Within r²SCAN (our DFT code, on a learned potential's structure, mesh ang: 28, transmission mesh ang: 130), the Σ3(111) GB in Cu with interstitial O at site 1 in a 2× supercell is found to have a specific resistance of 1.183 fΩ m².
Within r²SCAN (VASP, relaxed, arrangements: 3, cutoff ev: 650, force limit: 0.01), Mg migration along the O–Sn–O pathway (Sn substituted for Si⁴⁺) at the Si(110)/SiO<sub>2</sub> interface (model B, around site 23, Si–O–Si angles of 139° and 128°) is found to have a formation energy relative to the atom in crystalline Si of -5.27 eV.
H<sub>3</sub>C–SiH<sub>3</sub> bond insertion by GeClBr was studied in ωB97M-V (PySCF), where its singlet-triplet gap of the attacker equals 260.63 kJ/mol.
Within r²SCAN (VASP, four layers), oxygen on a monolayer of Ti on Pt on Pd(111) at +3% strain is found to have a O adsorption energy at 1/4 ML of -6.90 eV.